Computed values

crystal & space group & system & functional & remark & result & experiment \\
\hline
Hf-Fe-Cu compound Hf2FeCu & P4/mmm, #123 & - & DFT-PBEsol & - & theoretical bandgap energy 0.00 eV & - \\
tantalum nickel silicide TaNiSi & R-3m, #166 & (10-11) face, 9.9 Å slab & DFT-HSE06 & - & work function φ 4.76 eV & - \\
Fe-Pt-Ni compound Fe4Pt4Ni & I4/mmm, #139 & - & DFT-r2SCAN & - & net spin moment 1.62 μB/atom & - \\
IrPtCo6Ni2 & Pm & - & DFT-r2SCAN & - & volume per atom 11.8 Å^3/atom & - \\
potassium silver hydride K3AgH4 & Imm2, #44 & - & DFT-r2SCAN & - & electron effective mass 0.70 m_e & - \\
CaTi2WO8 & C2/m & (010) surface, 9.6 Å film & LDA+U & doubtful: it includes the strain energy of another functional's geometry & surface energy 1.26 J m-2 & - \\
ZnO & Pbca & (010) surface, 9.6 Å film & r²SCAN+D4 & - & IP 6.15 eV & ZnO (P63mc): ionisation energy = 7.92 eV \\
cesium lutetium silver chloride Cs2LuAgCl6 & Fm-3m, #225 & neutral vacant Cl site, 40-atom simulation cell & DFT-HSE06 & - & theoretical max. energy gap near EF 2.126 eV; theoretical ε(lowest unoccupied) − ε(highest occupied) 1.467 eV; net spin magnetisation per cell 1 μB; maximum local spin moment 0.346 μB & - \\
Mn-Co compound Mn8Co & I4/mmm, #139 & (101) face, 12.5 Å slab & PET-OMat-S (machine-learned potential) & - & surface energy 2.69 J m-2 & - \\
Ca-Ni-In compound Ca3Ni4In4 & - & (001)-oriented film, ≈8-Å-thick layer with the outermost In substituted by Ga, indices in the ordered crystal's lattice basis & DFT-r2SCAN & - & work function φ 4.19 eV & - \\
Al2Rb2SSe3 & P1, #1 & - & LAK & - & volume per atom 31.2 Å^3/atom & - \\
Y-Au compound Y2Au & Pnma, #62 & (001) face, 13.3 Å slab & DFT-PBEsol & - & work function φ 2.93 eV & - \\
MgY4In3 & I4/mmm & (100) surface, 7.9 Å film & DFT-HSE06 & doubtful: it includes the strain energy of another functional's geometry & surface energy 1.00 J m-2 & - \\
hafnium molybdenum germanide Hf5Mo5Ge6 & P321, #150 & neutral Mo antisite on the Hf site (8-fold site), 32-atom simulation cell & OFR2 & - & density of states within about 0.4 eV of the Fermi energy 0.682 states/eV per atom & - \\
Ti-Co-Cu compound Ti4CoCu3 & I4mm, #107 & neutral Ti antisite on the Cu site (next to 4 Co, 4 Cu and 6 Ti), 32-atom supercell, elemental reference states & DFT-PBEsol & - & formation energy 0.76 eV & - \\
Sc-Pd-In compound ScPd2In7 & I4/mmm, #139 & (100) face, 9.0 Å slab & DFT (LDA) & - & work function φ 4.35 eV & - \\
CuBC4N4 & P-43m & Hf substituting for Cu, 1 in 4 & DFT-HSE06 & doubtful: it includes the strain energy of another functional's geometry & ΔE_sub 1.10 eV & - \\
Co-Ni-Cu compound CoNi4Cu & P4/mmm, #123 & - & DFT-PBEsol & - & bulk modulus 221 GPa & - \\
Cd4Hg3Se3Te4 & Cm, #8 & neutral vacant Se site (site 2 of 3), 42-atom supercell, elemental reference states & rev-vdW-DF2 & doubtful: it includes the strain energy of another functional's geometry & formation energy 1.54 eV & - \\
zinc zirconium fluoride Zn2ZrF8 & C2/m, #12 & (110) face, 11.2 Å slab & rSCAN & doubtful: it includes the strain energy of another functional's geometry & surface energy 0.85 J m-2 & - \\
strontium tin selenide SrSn2Se3 & P-3m1, #164 & Cl substitutional on Se (next to 6 Sn), on 1 of 12 sublattice sites & DFT-HSE06 & doubtful & theoretical max. energy gap near EF 0.742 eV & - \\
Rh-Pt-In compound RhPt3In & Cmcm, #63 & (001) face, 7.9 Å slab & HSE12 & - & work function φ 4.96 eV & - \\
Sc-Hf-Al compound ScHfAl4 & F-43m, #216 & neutral Sc antisite on the Al site, 48-atom supercell, elemental reference states & DFT-HSE06 & doubtful: it includes the strain energy of another functional's geometry & formation energy 1.58 eV & - \\
Ag7Cu & Cmmm & (100) surface, 7.8 Å film & DFT-PBEsol & - & density of states within about 0.2 eV of the Fermi energy 0.272 states/eV per atom & - \\